First-principles data

interstitial H near the SiO2/Ge(001) interface, 1.0 Å deep in the amorphous SiO2 measured from interface #2, number of O bonds 1 for charge +1 e and 1 for charge -1 e / r²SCAN (remark: one site in one model; shallow levels aren't counted; the H stays a proton, with its electrons on the stack's own atoms) / q(EF = E_VBM), Ge: 1 e / equilibrium charge state at EF = EC in Ge: 0.00 e
vacant Ge site near the boundary between HfO2 and a Ge(001) substrate, 0.5 Å into the Ge from interface 1, the upper (001) face of Ge against HfO2, at a site bonded to 2 Ge + 2 O / HSE06 (remark: one site in one model; shallow levels aren't counted; includes a wider rearrangement of the stack) / q(EF = E_VBM), Ge: 0.00 e / equilibrium charge state at EF = EC in Ge: -1 e
Ge3≡Ge• center with its central Ge replaced by B near the interface between GeO2 and Ge(001), Ge side of interface 1, d = 0.8 Å / HISS (remark: one site in one model; shallow levels aren't counted) / q(EF = E_VBM), Ge: 0.00 e / equilibrium charge state at EF = EC in Ge: -1 e